Simulation summary

AgCuAl2 in Pmm2 was studied in DFT-r2SCAN, where its electronic density of states near the Fermi level (within about 0.2 eV) equals 0.223 states/eV per atom, its average Fermi velocity equals 8.793 10⁵ m/s, its Drude ħω_p (rms average over x, y and z) equals 6.100 eV and its ρ0λ averaged over transport directions equals 14.04 10⁻¹⁶ Ω m².

Within DFT-r2SCAN, VGeSi in I4mm is found to have an electronic density of states near the Fermi level (within about 0.2 eV) of 0.396 states/eV per atom and an average Fermi velocity of 5.243 10⁵ m/s.

Within DFT-PBEsol, Re₃Os in Pm3̄n is found to have an electronic density of states near the Fermi level (within about 0.2 eV) of 0.796 states/eV per atom.

rock-salt scandium phosphide was studied in MS2, where its electronic density of states near the Fermi level (within about 0.2 eV) equals 0.102 states/eV per atom.

Pt₂CuAl in P3m1 (fixed Ag₂CuAl cell) was studied in DFT-PBEsol, where its electronic density of states near the Fermi level (within about 0.2 eV) equals 0.415 states/eV per atom, its average Fermi velocity equals 5.715 10⁵ m/s, its Drude ħω_p (rms average over x, y and z) equals 5.305 eV, its ωp (basal plane) equals 6.062 eV, its intraband plasma frequency ωp (E ∥ c) equals 3.309 eV and its ρ0λ averaged over transport directions equals 13.16 10⁻¹⁶ Ω m².

Within DFT-PBE, HfTiCN in P4/mmm is found to have an electronic density of states near the Fermi level (within about 0.2 eV) of 0.294 states/eV per atom, an average Fermi velocity of 6.665 10⁵ m/s, a Drude ħω_p (rms average over x, y and z) of 5.790 eV, an ωp (basal plane) of 5.738 eV, an intraband plasma frequency ωp (E ∥ c) of 5.893 eV and a ρ0λ averaged over transport directions of 10.41 10⁻¹⁶ Ω m².

Within DFT-PBE, tetra-auricupride (AuCu) is found to have an electronic density of states near the Fermi level (within about 0.2 eV) of 0.311 states/eV per atom, an average Fermi velocity of 11.12 10⁵ m/s, a Drude ħω_p (rms average over x, y and z) of 8.337 eV, an ωp (basal plane) of 8.416 eV, an intraband plasma frequency ωp (E ∥ c) of 8.177 eV and a ρ0λ averaged over transport directions of 8.162 10⁻¹⁶ Ω m².

PdRuGe in F4̄3m was studied in DFT-PBEsol, where its electronic density of states near the Fermi level (within about 0.2 eV) equals 0.775 states/eV per atom, its average Fermi velocity equals 4.704 10⁵ m/s, its shear modulus (VRH average) equals 54.18 GPa, its Young's modulus (Voigt–Reuss–Hill average) equals 148.7 GPa, its Drude ħω_p (rms average over x, y and z) equals 5.999 eV and its ρ0λ averaged over transport directions equals 7.383 10⁻¹⁶ Ω m².

Within WC, titanium monoxide in P6₃/mmc is found to have an electronic density of states near the Fermi level (within about 0.2 eV) of 0.418 states/eV per atom and an average Fermi velocity of 3.527 10⁵ m/s.

Within DFT-r2SCAN, hcp Cd in P63/mmc (+1.5% biaxial strain in the (10-10) plane) (remark: doubtful) is found to have an electronic density of states near the Fermi level (within about 0.2 eV) of 0.227 states/eV per atom and an energy relative to the unstrained structure of 2.695 meV per atom.

alpha-calcium was studied in DFT-r2SCAN, where its electronic density of states near the Fermi level (within about 0.2 eV) equals 1.143 states/eV per atom, its average Fermi velocity equals 4.452 10⁵ m/s, its Drude ħω_p (rms average over x, y and z) equals 4.652 eV and its ρ0λ averaged over transport directions equals 12.65 10⁻¹⁶ Ω m².

Within LDA (VWN), tantalum phosphide in P6̄m2 is found to have an electronic density of states near the Fermi level (within about 0.2 eV) of 0.150 states/eV per atom and an average Fermi velocity of 4.008 10⁵ m/s.